Calculated properties

compound	symmetry	method	average volume per atom [Å³/atom]
Ag2CdGeTe4	I-4	HISS	32.1
δ-Al3Ni2	P-3m1	DFT-PBEsol	13.5
TaV₃CN₃	P4mm, tetragonal	DFT-PBEsol	9.2
BaAgGe3	I4mm	DFT (LDA)	21.7